Simulation summary

Calculations on Ag₃Al₂Au₈ (space group Cmmm, orthorhombic) with r2SCAN yield an average DOS within approximately ±0.4 eV of the Fermi level of 0.281 states/eV per atom.

With r2SCAN, we obtain for the (010) surface of CuBSSe (space group Cc) (14.4 Å film) an ionization energy of 5.27 eV.

With MS1, we obtain for a (110)-oriented CrMo₈ surface (space group I4/mmm, tetragonal) (13.1 Å film) a WF of 4.61 eV.

With HSE06, we obtain for a neutral Cl monovacancy (4-fold site) in Sr₄OCl₆ (strontium oxychloride) (space group P6₃mc, hexagonal) (44-atom cell, from the pure elements) an E_f of 4.67 eV.